First-principles data

Compound  Space group  System  Method  Remark  Result
intermetallic Co<sub>3</sub>Cu<sub>2</sub>Al  C2/m  -  EAM (force field)  doubtful: it relaxed to a cell whose proportions differ from the given one's by over 8%  shear modulus (Hill average) 40.18 GPa; Young's modulus (Hill average) 106.0 GPa; Poisson's ratio (Hill average) 0.320; longitudinal speed of sound in a polycrystal 4.480 km/s; transverse speed of sound in a polycrystal 2.306 km/s; elastic Debye temperature 334.7 K
Si<sub>24</sub>H<sub>56</sub>BiI<sub>9</sub>N<sub>4</sub>  P-1  -  DFT-PBEsol  -  shear modulus (Hill average) 1.62 GPa; Young's modulus (Hill average) 4.06 GPa; Poisson's ratio (Hill average) 0.250; longitudinal speed of sound in a polycrystal 1.555 km/s; transverse speed of sound in a polycrystal 0.898 km/s
vanadium rhodium silicide V<sub>5</sub>RhSi<sub>2</sub>  P-4m2  -  PET-OMat-S (machine-learned potential)  -  shear modulus (Hill average) 98.77 GPa; Young's modulus (Hill average) 252.9 GPa; elastic constant C11 304.6 GPa; elastic constant C12 153.8 GPa; elastic constant C13 102.8 GPa; elastic constant C33 399.5 GPa
LiCe2RuO6  C2/m  -  SevenNet-l3i5 (machine-learned potential)  -  shear modulus (Hill average) 24.08 GPa; Young's modulus (Hill average) 66.96 GPa; Poisson's ratio (Hill average) 0.390; longitudinal speed of sound in a polycrystal 4.484 km/s; transverse speed of sound in a polycrystal 1.902 km/s; elastic Debye temperature 279.0 K
barium silver tin phosphide Ba<sub>2</sub>Ag<sub>4</sub>Sn<sub>3</sub>P  P-4m2  -  PET-OMAD-S (machine-learned potential)  -  shear modulus (Hill average) 11.21 GPa; Young's modulus (Hill average) 31.66 GPa; elastic constant C11 85.44 GPa; elastic constant C12 42.05 GPa; elastic constant C13 50.49 GPa; elastic constant C33 84.18 GPa
In<sub>3</sub>CuAs<sub>2</sub>Se<sub>2</sub>  P-4m2  -  DFT-PBEsol  -  shear modulus (Hill average) 23.63 GPa; Young's modulus (Hill average) 62.52 GPa; elastic constant C11 98.97 GPa; elastic constant C12 31.19 GPa; elastic constant C13 48.45 GPa; elastic constant C33 75.52 GPa
intermetallic FeAg<sub>12</sub>In<sub>3</sub>  P4/mmm  -  MACE-MPA-0 (machine-learned potential)  -  shear modulus (Hill average) 20.46 GPa; Young's modulus (Hill average) 56.34 GPa; elastic constant C11 91.14 GPa; elastic constant C12 66.54 GPa; elastic constant C13 70.49 GPa; elastic constant C33 89.61 GPa
cadmium lead sulfide Cd<sub>2</sub>PbS<sub>3</sub>  I4/mmm  -  SevenNet-l3i5 (machine-learned potential)  -  shear modulus (Hill average) 21.97 GPa; Young's modulus (Hill average) 59.09 GPa; elastic constant C11 95.32 GPa; elastic constant C12 50.48 GPa; elastic constant C13 39.07 GPa; elastic constant C33 124.2 GPa
sodium copper sulfide NaCuS  P6<sub>3</sub>/mmc  -  PET-MAD-S 1.6 (machine-learned potential)  -  shear modulus (Hill average) 31.94 GPa; Young's modulus (Hill average) 79.43 GPa; Poisson's ratio (Hill average) 0.244; longitudinal speed of sound in a polycrystal 5.025 km/s; transverse speed of sound in a polycrystal 2.926 km/s; elastic Debye temperature 371.5 K
Pt2Ni  Cmcm  on the lattice of Ir2Ni  MACE-MPA-0 (machine-learned potential)  -  shear modulus (Hill average) 95.04 GPa; Young's modulus (Hill average) 259.2 GPa; Poisson's ratio (Hill average) 0.364; longitudinal speed of sound in a polycrystal 4.905 km/s; transverse speed of sound in a polycrystal 2.268 km/s; elastic Debye temperature 319.9 K
AlBP2  R3m  -  DFT (r2SCAN)  -  shear modulus (Hill average) 74.68 GPa; Young's modulus (Hill average) 183.3 GPa; elastic constant C11 208.4 GPa; elastic constant C12 49.80 GPa; elastic constant C13 52.58 GPa
UO<sub>2</sub>H<sub>2</sub>  R-3m  -  SevenNet-l3i5+D3(BJ) (machine-learned potential)  -  shear modulus (Hill average) 17.19 GPa; Young's modulus (Hill average) 44.29 GPa; elastic constant C11 100.3 GPa; elastic constant C12 53.06 GPa; elastic constant C13 2.15 GPa; elastic constant C33 45.29 GPa
Mg<sub>5</sub>Cd<sub>2</sub>S<sub>4</sub>Se<sub>3</sub>  R3m  -  PET-MAD-S 1.6+D3(BJ) (machine-learned potential)  -  shear modulus (Hill average) 17.19 GPa; Young's modulus (Hill average) 46.70 GPa; elastic constant C11 79.24 GPa; elastic constant C12 46.11 GPa; elastic constant C13 39.25 GPa; elastic constant C33 86.63 GPa
HfSiGe<sub>2</sub>O<sub>8</sub>  C2/m  -  MACE-MPA-0 (machine-learned potential)  -  shear modulus (Hill average) 126.6 GPa; Young's modulus (Hill average) 317.8 GPa; Poisson's ratio (Hill average) 0.255; longitudinal speed of sound in a polycrystal 7.574 km/s; transverse speed of sound in a polycrystal 4.341 km/s; elastic Debye temperature 669.0 K
magnesium iron germanide Mg<sub>2</sub>Fe<sub>3</sub>Ge  R-3m  -  PET-OMat-S (machine-learned potential)  -  shear modulus (Hill average) 57.73 GPa; Young's modulus (Hill average) 144.5 GPa; elastic constant C11 175.1 GPa; elastic constant C12 54.38 GPa; elastic constant C13 57.36 GPa; elastic constant C33 185.2 GPa
intermetallic CoPd<sub>2</sub>  Cmcm  -  EAM (force field)  -  shear modulus (Hill average) 61.19 GPa; Young's modulus (Hill average) 166.7 GPa; Poisson's ratio (Hill average) 0.362; longitudinal speed of sound in a polycrystal 5.083 km/s; transverse speed of sound in a polycrystal 2.361 km/s; elastic Debye temperature 330.8 K
BaSnCuSe3  P21/m  -  MACE-MPA-0 (machine-learned potential)  -  shear modulus (Hill average) 17.80 GPa; Young's modulus (Hill average) 44.95 GPa; Poisson's ratio (Hill average) 0.263; longitudinal speed of sound in a polycrystal 3.192 km/s; transverse speed of sound in a polycrystal 1.810 km/s; elastic Debye temperature 196.5 K
Ga3B3As4Bi2  P3m1  -  PET-MAD-S 1.6 (machine-learned potential)  -  shear modulus (Hill average) 54.70 GPa; Young's modulus (Hill average) 132.7 GPa; elastic constant C11 154.2 GPa; elastic constant C12 41.97 GPa; elastic constant C13 30.12 GPa; elastic constant C33 180.8 GPa
CsKInBi  R3m  -  PET-OMAD-S (machine-learned potential)  -  shear modulus (Hill average) 4.30 GPa; Young's modulus (Hill average) 11.07 GPa; elastic constant C11 12.45 GPa; elastic constant C12 7.65 GPa; elastic constant C13 6.83 GPa; elastic constant C33 11.19 GPa
potassium technetium chloride KTcCl<sub>6</sub>  R-3m  -  PET-MAD-S 1.6 (machine-learned potential)  -  shear modulus (Hill average) 5.99 GPa; Young's modulus (Hill average) 16.24 GPa; elastic constant C11 23.75 GPa; elastic constant C12 17.74 GPa; elastic constant C13 11.79 GPa; elastic constant C33 39.23 GPa
Gd2YMn4Sn4 intermetallic  Immm  -  PET-OMat-S (machine-learned potential)  not the ground state  shear modulus (Hill average) 34.59 GPa; Young's modulus (Hill average) 84.83 GPa; Poisson's ratio (Hill average) 0.226; longitudinal speed of sound in a polycrystal 3.623 km/s; transverse speed of sound in a polycrystal 2.155 km/s; elastic Debye temperature 252.6 K
cadmium mercury zinc sulfide CdHg<sub>3</sub>Zn<sub>3</sub>S<sub>7</sub>  R3m  -  Stillinger-Weber (force field)  -  shear modulus (Hill average) 30.59 GPa; Young's modulus (Hill average) 81.69 GPa; elastic constant C11 130.1 GPa; elastic constant C12 60.37 GPa; elastic constant C13 58.21 GPa; elastic constant C33 129.5 GPa
intermetallic CdScAu  P-62m  -  PET-OMat-S (machine-learned potential)  -  shear modulus (Hill average) 32.50 GPa; Young's modulus (Hill average) 86.77 GPa; elastic constant C11 142.1 GPa; elastic constant C12 85.15 GPa; elastic constant C13 65.60 GPa; elastic constant C33 97.06 GPa
iron magnesium germanide FeMg<sub>6</sub>Ge<sub>2</sub>  P-62m  -  MACE-MPA-0 (machine-learned potential)  -  shear modulus (Hill average) 26.84 GPa; Young's modulus (Hill average) 68.42 GPa; elastic constant C11 92.39 GPa; elastic constant C12 32.34 GPa; elastic constant C13 36.46 GPa; elastic constant C33 64.95 GPa
NiAgRh3  Cm  -  MACE-MPA-0 (machine-learned potential)  -  shear modulus (Hill average) 74.77 GPa; Young's modulus (Hill average) 197.8 GPa; Poisson's ratio (Hill average) 0.323; longitudinal speed of sound in a polycrystal 5.085 km/s; transverse speed of sound in a polycrystal 2.601 km/s; elastic Debye temperature 357.6 K
SnGe  F-43m  -  GFN1-xTB (tight binding)  -  shear modulus (Hill average) 22.94 GPa; Young's modulus (Hill average) 61.58 GPa; elastic constant C11 86.49 GPa; elastic constant C12 54.33 GPa; elastic constant C44 29.10 GPa; Poisson's ratio (Hill average) 0.342
zirconium tungsten molybdenum carbide ZrW<sub>2</sub>MoC<sub>4</sub>  C2/m  -  MACE-MPA-0 (machine-learned potential)  -  shear modulus (Hill average) 142.9 GPa; Young's modulus (Hill average) 366.9 GPa; Poisson's ratio (Hill average) 0.284; longitudinal speed of sound in a polycrystal 6.466 km/s; transverse speed of sound in a polycrystal 3.553 km/s; elastic Debye temperature 529.3 K
Cd3Mg2SSe4  R3m  -  MACE-MPA-0 (machine-learned potential)  -  shear modulus (Hill average) 15.06 GPa; Young's modulus (Hill average) 40.57 GPa; elastic constant C11 69.94 GPa; elastic constant C12 34.36 GPa; elastic constant C13 29.12 GPa; elastic constant C33 73.82 GPa
calcium zinc oxide CaZn<sub>2</sub>O<sub>3</sub>  Immm  -  SevenNet-0 (machine-learned potential)  -  shear modulus (Hill average) 47.36 GPa; Young's modulus (Hill average) 125.9 GPa; Poisson's ratio (Hill average) 0.329; longitudinal speed of sound in a polycrystal 6.041 km/s; transverse speed of sound in a polycrystal 3.047 km/s; elastic Debye temperature 445.8 K
molybdenum aluminum silicide Mo<sub>6</sub>AlSi  P4/mmm  -  PET-OMat-S (machine-learned potential)  doubtful: the cell is unstable against strain in DFT  shear modulus (Hill average) 31.27 GPa; Young's modulus (Hill average) 89.46 GPa; elastic constant C11 230.8 GPa; elastic constant C12 208.9 GPa; elastic constant C13 200.6 GPa; elastic constant C33 249.8 GPa
Ni<sub>3</sub>PdTi<sub>2</sub>HfP<sub>4</sub>  Pm  constrained to the HfTi<sub>2</sub>PdNi<sub>3</sub>As<sub>4</sub> lattice  MACE-MPA-0 (machine-learned potential)  -  shear modulus (Hill average) 53.33 GPa; Young's modulus (Hill average) 133.1 GPa; Poisson's ratio (Hill average) 0.248; longitudinal speed of sound in a polycrystal 4.953 km/s; transverse speed of sound in a polycrystal 2.869 km/s; elastic Debye temperature 377.3 K
lanthanum nickel germanide LaNiGe  P6<sub>3</sub>/mmc  -  MACE-MPA-0 (machine-learned potential)  -  shear modulus (Hill average) 21.49 GPa; Young's modulus (Hill average) 58.77 GPa; elastic constant C11 111.0 GPa; elastic constant C12 79.34 GPa; elastic constant C13 49.38 GPa; elastic constant C33 96.64 GPa